* monoclinic HfO2 [P21/c], Mn on Hf's site, net spin 4 μB at charge -1 and 5 μB at charge -2: HISS (remark: other motions may carry the capture; the host also self-traps holes; such barriers missed their lab check, and real ones can be far lower) activation barrier for capture of a hole at charge -2, Marcus model 0.37 eV